{"compound": "one Bi atom on a free-standing trigonal-prismatic (1H) MoS2 monolayer missing one S atom from its upper face", "system": "TS for passing through the sheet", "method": "r²SCAN+rVV10", "energy required to deform the sheet [eV]": 7.59}
{"compound": "baddeleyite-type HfO2", "system": "Ru dopant on a Hf site (Ru_Hf), net magnetization 3 μB (q = +1), 2 μB (q = 0)", "method": "DD-r²SCAN", "remark": "the host also self-traps holes; such barriers missed their lab check, and real ones can be far lower", "classical hole capture barrier at charge 0 from the configuration coordinate diagram [eV]": 0.70, "activation barrier for capture of a hole at charge 0, Marcus model [eV]": 0.56}
{"compound": "breaking of the Si–Ge bond in the SiGe model compound Si(GeH3)(OH)2-GeH3 by HF combined with ethanoic acid under aqueous conditions", "system": "3 extra explicit H2O, [preassociated etchant] = 1 M, associative mechanism", "method": "ωB97M-V/SMD//B3LYP-D4", "remark": "this method missed its lab check", "Gibbs free energy of association of the separated reactants into the reactant complex at 25 °C [kJ mol⁻¹]": 20.9, "Gibbs free energy of the first transition state (Si-F bond formation and H transfer) relative to the separated reactants at 25 °C [kJ mol⁻¹]": 49.3, "G_rel of the 1st intermediate (adduct, T = 25 °C, referenced to separated reactants) [kJ mol⁻¹]": 41.2, "ΔG_TS2 relative to the free reactants (Si-Ge breaking, T = 25 °C) [kJ mol⁻¹]": 52.1, "ΔG(IM2) relative to isolated reactants (bond cleaved, new group on central atom, T = 25 °C) [kJ mol⁻¹]": 35.9, "TS3 Gibbs energy vs. free reactants (2 H transfers, 25 °C) [kJ mol⁻¹]": 38.4}
{"compound": "MoCl5 on clean RuAl(110)", "system": "coverage 1.00 × 10¹⁴ cm⁻², molecular state", "method": "rev-vdW-DF2", "remark": "the same calculation in r2SCAN+rVV10 missed its lab check; at best metastable, as a reacted form is lower in r2SCAN+rVV10", "electronic adsorption energy ΔE_ads, exothermic negative [eV]": -4.54}